First-principles data

compound & symmetry & method & CIELAB lightness & a* & CIE b* & C*$_{ab}$ \\
\hline
RaAg$_{6}$Se$_{4}$ & I4/mmm & r²SCAN & 62 & -1 & 4 & 5 \\
Ba$_{2}$MgAg$_{4}$Zn$_{3}$ & P$\bar{4}$m2 & r²SCAN & 89 & 0.00 & 2 & 2 \\
MnFe$_{3}$B$_{4}$ & Pmm2 & r²SCAN & 77 & -1 & 4 & 4 \\
KYCu$_{2}$P$_{2}$ & P$\bar{3}$m1 & r²SCAN & 71 & -2 & 14 & 14 \\
Ca$_{3}$Ga$_{2}$Ge$_{4}$ & C2/m & r²SCAN & 77 & 0.00 & -2 & 2 \\
Ta$_{4}$Co$_{3}$ & P6/mmm & r²SCAN & 82 & 0.00 & -2 & 2 \\
La$_{2}$Pt$_{4}$GaSn$_{3}$ & P$\bar{4}$m2 & r²SCAN & 75 & -4 & 10 & 11 \\
Sc$_{8}$Ru$_{2}$Zn & Imm2 & r²SCAN & 77 & 0.00 & 2 & 2 \\
YCoRuSi2 & I-4m2 & r²SCAN & 73 & 3 & 4 & 6 \\
AuGa & Pnma & r²SCAN & 89 & 0.00 & 0.00 & 0.00 \\
Pt$_{4}$AuZn & P4/mmm & r²SCAN & 85 & -1 & 6 & 6 \\
Ca$_{3}$Ru$_{4}$Ge$_{4}$ & I$\bar{4}$3m & r²SCAN & 71 & 0.00 & 8 & 8 \\
LaYIr$_{2}$B$_{2}$N$_{2}$ & P4mm & r²SCAN & 65 & 7 & -1 & 8 \\
La2Rh4SnAs3 & P-4m2 & r²SCAN & 73 & 2 & 3 & 4 \\
Ca$_{2}$YMg$_{3}$ & P4/mmm & r²SCAN & 78 & 2 & 2 & 3 \\
YbCoGa$_{5}$ & P4/mmm & r²SCAN & 79 & 0.00 & -7 & 7 \\